Calculated properties

(0001)-oriented La₃Co₃Bi surface in P6₃/m, 6.3 Å thick layer
functional: PBEsol
magnetization M: 0.00 μ_B/atom

NbMnFeAl in F4̄3m
functional: r2SCAN
magnetization M: 1.10 μ_B/atom

Co₂AuCuN in P4/mmm
functional: HSE06
magnetization M: 0.68 μ_B/atom

Ir6NiGa5 in Immm
functional: r2SCAN
magnetization M: 0.13 μ_B/atom

(112̄0)-oriented Ti₄CrAlC₂ surface in P6̄m2, 7.5 Å thick layer
functional: PBEsol
magnetization M: 0.03 μ_B/atom

FeIr2 in C2/m, (001) surface, 12.1 Å film
functional: r2SCAN+rVV10
remark: not the ground state
magnetization M: 1.08 μ_B/atom

(010)-oriented Ba₂CoB₂O₆ surface in C2/m, 7.9 Å thick layer
functional: HSE06
remark: not the ground state
magnetization M: 0.27 μ_B/atom

(101̄0)-oriented Fe₅Sn surface in P3̄m1, 7.1 Å thick layer
functional: HSE06
magnetization M: 2.47 μ_B/atom

MnPtSe₄ in C2/m
functional: HSE06
remark: not the ground state
magnetization M: 0.52 μ_B/atom

(101)-oriented MnFe₄Ni₅ surface in P4/m, 8.9 Å thick layer
functional: PBEsol
magnetization M: 1.72 μ_B/atom

NiCu₃ in P6̄m2
functional: r2SCAN
magnetization M: 0.08 μ_B/atom

MnRuIr₄ in P2/m
functional: PBEsol
magnetization M: 0.23 μ_B/atom

MnFe₅Ni in I4mm
functional: PBEsol
remark: doubtful
magnetization M: 1.35 μ_B/atom

(100)-oriented Mg₄MnSTe₄ surface in I4̄, 14.7 Å thick layer
functional: r2SCAN
magnetization M: 0.50 μ_B/atom

(100)-oriented YScCr₂O₈ surface in I4̄m2, 10.4 Å thick layer
functional: HSE06
magnetization M: 0.17 μ_B/atom

Er₃GaO in Pm3̄m
functional: r2SCAN-L
magnetization M: 1.50 μ_B/atom

ErPtSb in F-43m
functional: HSE06
magnetization M: 1.00 μ_B/atom

(100)-oriented Co₂Pt₂Ni₅ surface in C2/m, 10.2 Å thick layer
functional: PBEsol
magnetization M: 0.88 μ_B/atom

(100)-oriented RuCo₂Ni₃Al₆ surface in P2/m, 6.0 Å thick layer
functional: r2SCAN
remark: doubtful: the cell isn't fully relaxed
magnetization M: 0.21 μ_B/atom

(100)-oriented YFePdSi₂ surface in I4̄m2, 11.8 Å thick layer
functional: r2SCAN
remark: doubtful
magnetization M: 0.01 μ_B/atom

(100)-oriented Mn₅Al surface in Cmmm, 3.9 Å thick layer
functional: r2SCAN
magnetization M: 2.76 μ_B/atom

(100)-oriented B19 TiAu surface in Pmma, 9.2 Å thick layer
functional: PBEsol
magnetization M: 0.36 μ_B/atom

IrCo₃Ni₂ in P3m1
functional: r2SCAN
magnetization M: 1.26 μ_B/atom

VWRu, slab cut parallel to the (100) plane, ≈8 Å thick, Ru → Fe substitution at the outermost Ru sites
functional: r2SCAN
remark: doubtful
magnetization M: 0.31 μ_B/atom

(100)-oriented WCoPt₂ surface in I4/mmm, 5.7 Å thick layer
functional: r2SCAN
magnetization M: 0.50 μ_B/atom

PbMnBr₄ in P2/m, 2D slab, 2-layer
functional: HISS
magnetization M: 0.83 μ_B/atom

(101)-oriented FeCo₂Al₃ surface in P4/mmm, 10.7 Å thick layer
functional: PBEsol
magnetization M: 0.25 μ_B/atom

Fe₂Co₂Ni₃Au₅ in Cm
functional: PBEsol
magnetization M: 0.91 μ_B/atom

Mn4FeAl5 in P4/mmm, (101) surface, 11.0 Å film
functional: r2SCAN
magnetization M: 1.25 μ_B/atom

CoAuAgSn₂ in P3m1
functional: HSE03
magnetization M: 0.23 μ_B/atom

MnGa₂O₄ (manganese gallate) in C2/m, (110) surface plane, 5.7 Å thick layer
functional: PBEsol
remark: not the ground state
magnetization M: 0.71 μ_B/atom

(100)-oriented Cr₃Pd₇ surface in C2/m, 13.5 Å thick layer
functional: r2SCAN+rVV10
remark: not the ground state
magnetization M: 1.10 μ_B/atom